| Formula | Symmetry | System | Method | Remark | Work function Φ [eV] |
|---|---|---|---|---|---|
| HfSnS2Te2 | P2/m | sheet, 2 layers | SOGGA | doubtful | 5.33 |
| (010)-oriented monoclinic intermetallic Ni7Zn3 surface | #12 | t_film = 7.2 Å | HISS | doubtful | 4.09 |
| monoclinic ordered ZrSe0.75Te1.25 | #6 | atomically thin sheet, 1-layer slab | DFT (LDA) | - | 5.13 |
| TiB | Cmcm | (100) surface, 6.5 Å film | HSEsol | - | 3.83 |